crystal; space group; method; result
Ni2ZnGa4; R-3m; DFT-r2SCAN; "principal EFG component V_zz at the Ni site -1.54 ×10²¹ V/m²; asymmetry parameter of the electric field gradient at Ni 0.00; magnitude of the Ni quadrupole coupling constant 6.02 MHz; highest-frequency Ni NQR line 3.01 MHz; principal EFG component V_zz at the Zn site -11.2 ×10²¹ V/m²; asymmetry parameter of the electric field gradient at Zn 0.00"
VCo2Ni5; Fmm2; DFT-r2SCAN; "principal EFG component V_zz at the V site -1.60 ×10²¹ V/m²; asymmetry parameter of the electric field gradient at V 0.95; magnitude of the V quadrupole coupling constant 2.02 MHz; highest-frequency V NQR line 0.390 MHz; principal EFG component V_zz at the Co site 1.22 ×10²¹ V/m²; asymmetry parameter of the electric field gradient at Co 0.99"
Sr2CaInN (strontium calcium indium nitride); P4/mmm; r²SCAN+rVV10; "principal EFG component V_zz at the N site -0.66 ×10²¹ V/m²; asymmetry parameter of the electric field gradient at N 0.00; magnitude of the N quadrupole coupling constant 0.328 MHz; highest-frequency N NQR line 0.246 MHz"
intermetallic Rb3CdPb4; Pmmn; DFT-r2SCAN; "principal EFG component V_zz at the Cd site -13.6 ×10²¹ V/m²; asymmetry parameter of the electric field gradient at Cd 0.53"
intermetallic Y3CoIn3Sn2; P-62m; DFT-r2SCAN; "principal EFG component V_zz at the In site -13.1 ×10²¹ V/m²; asymmetry parameter of the electric field gradient at In 0.17; magnitude of the In quadrupole coupling constant 244 MHz; highest-frequency In NQR line 40.5 MHz; principal EFG component V_zz at the Sn site -14.2 ×10²¹ V/m²; asymmetry parameter of the electric field gradient at Sn 0.00"
intermetallic Y3Sc2In3; Immm; DFT-r2SCAN; "principal EFG component V_zz at the Sc site -1.68 ×10²¹ V/m²; asymmetry parameter of the electric field gradient at Sc 0.70; magnitude of the Sc quadrupole coupling constant 8.96 MHz; highest-frequency Sc NQR line 1.82 MHz"
HfNi2Si2 (hafnium nickel silicide); I4/mmm; DFT-r2SCAN; "principal EFG component V_zz at the Hf site 1.24 ×10²¹ V/m²; asymmetry parameter of the electric field gradient at Hf 0.00; magnitude of the Hf quadrupole coupling constant 101 MHz; highest-frequency Hf NQR line 21.7 MHz; principal EFG component V_zz at the Ni site 0.74 ×10²¹ V/m²; asymmetry parameter of the electric field gradient at Ni 0.00"
Mg4Te3S; Pmm2; r²SCAN+rVV10; "principal EFG component V_zz at the S site 2.34 ×10²¹ V/m²; asymmetry parameter of the electric field gradient at S 0.95; magnitude of the S quadrupole coupling constant 3.92 MHz; highest-frequency S NQR line 2.24 MHz"
Ac3MnGa2O9 (actinium manganese gallium oxide); C2/m; r²SCAN+U; "principal EFG component V_zz at the Mn site -5.05 ×10²¹ V/m²; asymmetry parameter of the electric field gradient at Mn 0.04; magnitude of the Mn quadrupole coupling constant 40.3 MHz; highest-frequency Mn NQR line 12.1 MHz; principal EFG component V_zz at the Ga site -2.75 ×10²¹ V/m²; asymmetry parameter of the electric field gradient at Ga 0.05"
C16H14Cl2Cu2N2O2; P21/c; r²SCAN+rVV10; "principal EFG component V_zz at the Cl site 8.50 ×10²¹ V/m²; asymmetry parameter of the electric field gradient at Cl 0.79; magnitude of the Cl quadrupole coupling constant 16.8 MHz; highest-frequency Cl NQR line 9.22 MHz"
GaPaI6 (gallium protactinium iodide); C2/m; r²SCAN+rVV10; "principal EFG component V_zz at the Ga site 2.56 ×10²¹ V/m²; asymmetry parameter of the electric field gradient at Ga 0.03; magnitude of the Ga quadrupole coupling constant 10.6 MHz; highest-frequency Ga NQR line 5.28 MHz; principal EFG component V_zz at the Pa site -7.16 ×10²¹ V/m²; asymmetry parameter of the electric field gradient at Pa 0.14"
SnSe3 (tin selenide); P21/m; r²SCAN+rVV10; "principal EFG component V_zz at the Sn site -2.89 ×10²¹ V/m²; asymmetry parameter of the electric field gradient at Sn 0.89"
BiLaO2S; P21/m; DFT-r2SCAN; "principal EFG component V_zz at the La site 4.76 ×10²¹ V/m²; asymmetry parameter of the electric field gradient at La 0.52; magnitude of the La quadrupole coupling constant 23.7 MHz; highest-frequency La NQR line 4.94 MHz; principal EFG component V_zz at the Bi site -24.8 ×10²¹ V/m²; asymmetry parameter of the electric field gradient at Bi 0.86"
intermetallic LaYRh; P21/c; DFT-r2SCAN; "principal EFG component V_zz at the La site 4.30 ×10²¹ V/m²; asymmetry parameter of the electric field gradient at La 0.20; magnitude of the La quadrupole coupling constant 21.4 MHz; highest-frequency La NQR line 4.57 MHz; principal EFG component V_zz at the Y site 9.35 ×10²¹ V/m²; asymmetry parameter of the electric field gradient at Y 0.87"
Rb2PaO4; I4/mmm; DFT-r2SCAN; "principal EFG component V_zz at the Rb site -1.24 ×10²¹ V/m²; asymmetry parameter of the electric field gradient at Rb 0.00; magnitude of the Rb quadrupole coupling constant 3.99 MHz; highest-frequency Rb NQR line 1.99 MHz"
C8H14Cl2N10; P-1; r²SCAN+rVV10; "principal EFG component V_zz at the Cl site 1.61 ×10²¹ V/m²; asymmetry parameter of the electric field gradient at Cl 0.92; magnitude of the Cl quadrupole coupling constant 3.19 MHz; highest-frequency Cl NQR line 1.81 MHz"
intermetallic LaMg2Pd2Sn2; R-3m; DFT-r2SCAN; "principal EFG component V_zz at the Sn site 1.55 ×10²¹ V/m²; asymmetry parameter of the electric field gradient at Sn 0.00"
intermetallic ScCoRh2Ga4; R-3m; DFT-r2SCAN; "principal EFG component V_zz at the Sc site 0.33 ×10²¹ V/m²; asymmetry parameter of the electric field gradient at Sc 0.28; magnitude of the Sc quadrupole coupling constant 1.76 MHz; highest-frequency Sc NQR line 0.375 MHz; principal EFG component V_zz at the Co site 0.35 ×10²¹ V/m²; asymmetry parameter of the electric field gradient at Co 0.47"
CsRhS2O8; P-3; DFT-r2SCAN; "principal EFG component V_zz at the Cs site 3.86 ×10²¹ V/m²; asymmetry parameter of the electric field gradient at Cs 0.00; magnitude of the Cs quadrupole coupling constant 0.320 MHz; highest-frequency Cs NQR line 0.069 MHz; principal EFG component V_zz at the Rh site -2.03 ×10²¹ V/m²; asymmetry parameter of the electric field gradient at Rh 0.00"
YScSe3 (yttrium scandium selenide); C2/m; r²SCAN+rVV10; "principal EFG component V_zz at the Y site -2.89 ×10²¹ V/m²; asymmetry parameter of the electric field gradient at Y 0.47"
K3YNp2Te6 (potassium yttrium neptunium telluride); C2/m; r²SCAN+rVV10; "principal EFG component V_zz at the Y site -0.23 ×10²¹ V/m²; asymmetry parameter of the electric field gradient at Y 0.38"
K2LiScBr6 (potassium lithium scandium bromide); Fm-3m; r²SCAN+rVV10; "principal EFG component V_zz at the K site 0.00 ×10²¹ V/m²; principal EFG component V_zz at the Li site 0.00 ×10²¹ V/m²; principal EFG component V_zz at the Sc site 0.00 ×10²¹ V/m²; principal EFG component V_zz at the Br site 12.4 ×10²¹ V/m²; asymmetry parameter of the electric field gradient at Br 0.00; magnitude of the Br quadrupole coupling constant 92.9 MHz"
intermetallic ScRu4Sn6; I-42m; DFT-r2SCAN; "principal EFG component V_zz at the Sc site 3.98 ×10²¹ V/m²; asymmetry parameter of the electric field gradient at Sc 0.00; magnitude of the Sc quadrupole coupling constant 21.2 MHz; highest-frequency Sc NQR line 4.54 MHz; principal EFG component V_zz at the Ru site 6.41 ×10²¹ V/m²; asymmetry parameter of the electric field gradient at Ru 0.40"
NaLiCaBr4 (sodium lithium calcium bromide); Imma; r²SCAN+rVV10; "principal EFG component V_zz at the Na site 0.27 ×10²¹ V/m²; asymmetry parameter of the electric field gradient at Na 0.79; magnitude of the Na quadrupole coupling constant 0.669 MHz; highest-frequency Na NQR line 0.368 MHz; principal EFG component V_zz at the Li site -0.04 ×10²¹ V/m²; asymmetry parameter of the electric field gradient at Li 0.77"